| Crystal | System | Functional | Remark | Increase in potential energy at t = 160.53 fs [eV] | Increase in potential energy at t = 199.53 fs [eV] | Increase in potential energy at t = 238.53 fs [eV] | Increase in potential energy at t = 280.53 fs [eV] | Increase in potential energy at t = 325.53 fs [eV] | Increase in potential energy at t = 370.52 fs [eV] |
|---|---|---|---|---|---|---|---|---|---|
| Cl-covered monoclinic HfO2(-111) with 2.3 terminal (on-top) and 6.9 bridging Cl per nm² | recoil ejection of HfCl3 from the surface, 17.21 eV outward normal kick, whole HfCl3 moiety with shared ligands, anchored by 4 Hf-O and 5 Cl-Hf bonds, Hf 2.16 Å below the highest atom, 1.31 nm² cell, 0 K, 1 trajectory | r2SCAN molecular dynamics | may be off, as the trajectory didn't conserve energy well | 10.78 | 10.81 | 10.99 | 11.33 | 11.69 | 11.63 |